Computed values

We ran MS0 on Ti5NbC2 [Pm] (remark: doubtful: it includes the strain energy of another functional's geometry) and found that its energy of mixing ΔE_mix (reference states: Nb3C and Ti3C, both in space group Pmmn) is 2.357 meV atom⁻¹.